According to HSE06@PBE, orthorhombic Cs2PbO3 (space group Cmc21, no. 36) (under an applied pressure of 1 GPa) has a calculated Eg^dir of 3.074 eV. At the r2SCAN level, monoclinic Al4P3As (space group Cm, no. 8) ((001) in-plane biaxial strain of +2.4%) shows a calculated Eg^dir of 1.896 eV. At the PBE0@PBE level, a sheet of NbSeSBr2 shows a calculated Eg^dir of 3.075 eV. At the HSE06@PBE level, monoclinic Pb8Cd2S5Te5 (space group Cm, no. 8) (+2% uniaxial deformation along [100]) shows a calculated Eg^dir of 1.372 eV.